DFT results

V_O defect in amorphous Ga-Zn oxide, Ga/Zn = 5/1, 174-atom model no. 8, E_F = E_CBM, chemical potential from ½O2 | HSE06 hybrid DFT (remark: a learned potential made the glass; not checked against measurements) | formation energy of the energetically most favourable site, charge +2 3.35 eV | formation energy of the energetically most favourable site, charge 0 2.97 eV
H interstitial in 5:1:6 (In:Ga:Zn) amorphous In-Ga-Zn oxide, 162-atom model no. 4, E_F = E_CBM, chemical potential from ½H2 | HISS (remark: a learned potential made the glass; not checked against measurements) | formation energy of the energetically most favourable site, charge +1 -0.69 eV | formation energy at the most stable site in charge state -1 (hydride only at charge -1) 0.73 eV | E_form at the most stable site (OH beside 2 trapped e⁻, q = -1) 0.19 eV
H interstitial in amorphous InGaZnO4 (cooling rate 3 K/ps), 168-atom model no. 6, E_F = E_CBM, chemical potential from ½H2 | HSE06 (relaxed in HSE06) (remark: a learned potential made the glass; not checked against measurements) | formation energy of the energetically most favourable site, charge +1 -1.18 eV | formation energy at the most stable site in charge state -1 (hydride only at charge -1) 0.81 eV | E_form at the most stable site (OH beside 2 trapped e⁻, q = -1) 0.12 eV
H interstitial in 4:1:1 (In:Ga:Zn) amorphous In-Ga-Zn oxide, 174-atom model no. 7, E_F = E_CBM, chemical potential from ½H2 | DD-PBE0 (remark: a learned potential made the glass; not checked against measurements) | formation energy at the most stable site in charge state -1 (hydride only at charge -1) 0.25 eV
O-vacancy defect in a-In-Ga-Zn-O of metal composition In:Ga:Zn = 5:1:3 (atomic), 168-atom model no. 1, E_F = E_CBM, chemical potential from ½O2 | HISS (remark: a learned potential made the glass; not checked against measurements; corrected for the glass's own relaxation) | formation energy of the energetically most favourable site, charge +2 2.31 eV | formation energy of the energetically most favourable site, charge 0 2.53 eV
O-vacancy defect in a-In-Ga-Zn-O of metal composition In:Ga:Zn = 2:1:1 (atomic), 171-atom model no. 1, E_F = E_CBM, chemical potential from ½O2 | r2SCAN meta-GGA (remark: a learned potential made the glass; not checked against measurements) | formation energy of the energetically most favourable site, charge 0 2.70 eV
an O vacancy in amorphous Ga-Zn oxide (Ga:Zn = 1:5), 150-atom sample no. 3, Fermi level at the conduction band minimum, against ½O2 | r2SCAN meta-GGA (remark: a learned potential made the glass; not checked against measurements) | formation energy of the energetically most favourable site, charge +2 2.66 eV | formation energy of the energetically most favourable site, charge 0 2.62 eV
O-vacancy defect in a-In-Ga-Zn-O of metal composition In:Ga:Zn = 4:2:3 (atomic), 168-atom model no. 5, E_F = E_CBM, chemical potential from ½O2 | HISS (remark: a learned potential made the glass; not checked against measurements) | formation energy of the energetically most favourable site, charge +2 2.89 eV | formation energy of the energetically most favourable site, charge 0 2.91 eV
interstitial H in amorphous In-Ga-Zn oxide (In:Ga:Zn = 1:2:1), 171-atom sample no. 7, Fermi level at the conduction band minimum, against ½H2 | r2SCAN meta-GGA (remark: a learned potential made the glass; not checked against measurements) | formation energy of the energetically most favourable site, charge +1 -0.87 eV | formation energy at the most stable site in charge state -1 (hydride only at charge -1) 0.59 eV
H interstitial in 1:1:2 (In:Ga:Zn) amorphous In-Ga-Zn oxide, 162-atom model no. 1, E_F = E_CBM, chemical potential from ½H2 | HISS (remark: a learned potential made the glass; not checked against measurements) | formation energy of the energetically most favourable site, charge +1 -0.37 eV | formation energy at the most stable site in charge state -1 (hydride only at charge -1) 0.27 eV
V_O defect in amorphous Ga-Zn oxide, Ga/Zn = 2/1, 168-atom model no. 4, E_F = E_CBM, chemical potential from ½O2 | r2SCAN meta-GGA (remark: a learned potential made the glass; not checked against measurements) | formation energy of the energetically most favourable site, charge +2 3.15 eV | formation energy of the energetically most favourable site, charge 0 2.98 eV
H interstitial in 3:1:1 (In:Ga:Zn) amorphous In-Ga-Zn oxide, 168-atom model no. 1, E_F = E_CBM, chemical potential from ½H2 | HSE06 hybrid DFT (remark: a learned potential made the glass; not checked against measurements) | formation energy of the energetically most favourable site, charge +1 -1.28 eV | formation energy at the most stable site in charge state -1 (hydride only at charge -1) 0.96 eV
O-vacancy defect in a-In-Ga-Zn-O of metal composition In:Ga:Zn = 1:1:4 (atomic), 156-atom model no. 3, E_F = E_CBM, chemical potential from ½O2 | HISS (remark: a learned potential made the glass; not checked against measurements) | formation energy of the energetically most favourable site, charge +2 3.30 eV | formation energy of the energetically most favourable site, charge 0 2.67 eV
V_O in a-Ga2O3, 180-atom model no. 4, E_F = E_CBM, chemical potential from ½O2 | DD-PBE0 (remark: a learned potential made the glass; not checked against measurements; corrected for the glass's own relaxation) | formation energy of the energetically most favourable site, charge +2 4.88 eV
H at an interstitial site in amorphous In-Zn oxide (In:Zn = 2:1 at. ratio), 168-atom model no. 5, E_F = E_CBM, chemical potential from ½H2 | HISS (remark: a learned potential made the glass; not checked against measurements) | formation energy of the energetically most favourable site, charge +1 -1.27 eV | formation energy at the most stable site in charge state -1 (hydride only at charge -1) 0.28 eV
H interstitial in 1:4:1 (In:Ga:Zn) amorphous In-Ga-Zn oxide, 174-atom model no. 5, E_F = E_CBM, chemical potential from ½H2 | HSE06 (relaxed in HSE06) (remark: a learned potential made the glass; not checked against measurements) | formation energy of the energetically most favourable site, charge +1 -0.91 eV | formation energy at the most stable site in charge state -1 (hydride only at charge -1) 0.33 eV | E_form at the most stable site (OH beside 2 trapped e⁻, q = -1) 0.07 eV
V_O defect in amorphous In-Ga oxide, In/Ga = 1/1, sample average, E_F set to the CBM, μ = ½E(O2) | r2SCAN meta-GGA (remark: a learned potential made the glass; not checked against measurements) | formation energy of the energetically most favourable site, charge +2 1.75 eV | formation energy of the energetically most favourable site, charge 0 2.66 eV
O-vacancy defect in a-In-Ga-Zn-O of metal composition In:Ga:Zn = 3:1:2 (atomic), 168-atom model no. 3, E_F = E_CBM, chemical potential from ½O2 | HISS (remark: a learned potential made the glass; not checked against measurements) | formation energy of the energetically most favourable site, charge +2 2.88 eV | formation energy of the energetically most favourable site, charge 0 2.80 eV
V_O in a-In2O3, 180-atom model no. 6, E_F = E_CBM, chemical potential from ½O2 | HSE06 (relaxed in HSE06) (remark: a learned potential made the glass; not checked against measurements; corrected for the glass's own relaxation) | formation energy of the energetically most favourable site, charge +2 1.27 eV
V_O defect in amorphous Ga-Zn oxide, Ga/Zn = 1/2, 156-atom model no. 3, E_F = E_CBM, chemical potential from ½O2 | HISS (remark: a learned potential made the glass; not checked against measurements) | formation energy of the energetically most favourable site, charge +2 4.40 eV | formation energy of the energetically most favourable site, charge 0 3.01 eV
H at an interstitial site in amorphous In-Zn oxide (In:Zn = 1:2 at. ratio), 156-atom model no. 3, E_F = E_CBM, chemical potential from ½H2 | HSE06 hybrid DFT (remark: a learned potential made the glass; not checked against measurements) | formation energy of the energetically most favourable site, charge +1 -1.41 eV | formation energy at the most stable site in charge state -1 (hydride only at charge -1) 0.75 eV
H interstitial in 1:3:6 (In:Ga:Zn) amorphous In-Ga-Zn oxide, 154-atom model no. 8, E_F = E_CBM, chemical potential from ½H2 | r2SCAN meta-GGA (remark: a learned potential made the glass; not checked against measurements) | formation energy of the energetically most favourable site, charge +1 -1.08 eV | formation energy at the most stable site in charge state -1 (hydride only at charge -1) 0.62 eV
interstitial H in amorphous In-Ga oxide (In:Ga = 1:2), 180-atom sample no. 4, Fermi level at the conduction band minimum, against ½H2 | r2SCAN meta-GGA (remark: a learned potential made the glass; not checked against measurements; includes a lasting rearrangement of the glass) | E_form at the most stable site (OH beside 2 trapped e⁻, q = -1) 0.12 eV
H interstitial in 3:2:1 (In:Ga:Zn) amorphous In-Ga-Zn oxide, 174-atom model no. 3, E_F = E_CBM, chemical potential from ½H2 | HSE06 hybrid DFT (remark: a learned potential made the glass; not checked against measurements) | formation energy of the energetically most favourable site, charge +1 -1.25 eV | formation energy at the most stable site in charge state -1 (hydride only at charge -1) 1.04 eV
H interstitial in 1:3:2 (In:Ga:Zn) amorphous In-Ga-Zn oxide, 168-atom model no. 3, E_F = E_CBM, chemical potential from ½H2 | HSE06 (relaxed in HSE06) (remark: a learned potential made the glass; not checked against measurements) | formation energy of the energetically most favourable site, charge +1 -0.99 eV | formation energy at the most stable site in charge state -1 (hydride only at charge -1) 0.67 eV | E_form at the most stable site (OH beside 2 trapped e⁻, q = -1) 0.05 eV
H interstitial in 2:2:1 (In:Ga:Zn) amorphous In-Ga-Zn oxide, 168-atom model no. 8, E_F = E_CBM, chemical potential from ½H2 | DD-PBE0 (remark: a learned potential made the glass; not checked against measurements) | formation energy of the energetically most favourable site, charge +1 -0.49 eV | formation energy at the most stable site in charge state -1 (hydride only at charge -1) 0.25 eV | E_form at the most stable site (OH beside 2 trapped e⁻, q = -1) -0.08 eV
H at an interstitial site in amorphous In-Ga oxide (In:Ga = 2:1 at. ratio), 180-atom model no. 5, E_F = E_CBM, chemical potential from ½H2 | HSE06 hybrid DFT (remark: a learned potential made the glass; not checked against measurements; includes a lasting rearrangement of the glass) | E_form at the most stable site (OH beside 2 trapped e⁻, q = -1) 0.57 eV
O-vacancy defect in a-In-Ga-Zn-O of metal composition In:Ga:Zn = 10:1:1 (atomic), 177-atom model no. 6, E_F = E_CBM, chemical potential from ½O2 | r2SCAN meta-GGA (remark: a learned potential made the glass; not checked against measurements; corrected for the glass's own relaxation; the neutral vacancy may ionise in a larger cell) | formation energy of the energetically most favourable site, charge 0 2.34 eV
V_O defect in amorphous In-Zn oxide, In/Zn = 1/1, 162-atom model no. 3, E_F = E_CBM, chemical potential from ½O2 | HISS (remark: a learned potential made the glass; not checked against measurements) | formation energy of the energetically most favourable site, charge +2 2.08 eV | formation energy of the energetically most favourable site, charge 0 3.09 eV
H at an interstitial site in amorphous In-Ga oxide (In:Ga = 1:5 at. ratio), 180-atom model no. 5, E_F = E_CBM, chemical potential from ½H2 | HISS (remark: a learned potential made the glass; not checked against measurements; includes a lasting rearrangement of the glass) | E_form at the most stable site (OH beside 2 trapped e⁻, q = -1) -0.05 eV